Simulation summary

formula	space group	functional	remark	E$_{surf}$ [J m-2]
rhombohedral RuAl$_3$O$_6$(11$\bar{2}$0) surface	R$\bar{3}$c	r²SCAN	may be polar	2.14
tetragonal Sn$_2$CdMgAs$_4$(211) surface	I$\bar{4}$	r²SCAN	-	0.68
triclinic Bi$_{15}$TlO$_8$F$_{32}$(010) surface	P1	r2SCAN+rVV10	-	0.51
orthorhombic Zr$_4$Ge$_3$Si$_5$(100) surface	Amm2	r²SCAN	-	1.35